| Compound | Symmetry | Theory | Result |
|---|---|---|---|
| orthorhombic MgCo2O3 | Cmmm | DFT (PBEsol) | lowest zone-center optical phonon frequency (negative if imaginary) -147.9 cm⁻¹ |
| ZrAgSb | Pnma | DFT (PBEsol) | E_form -0.37 eV atom⁻¹ |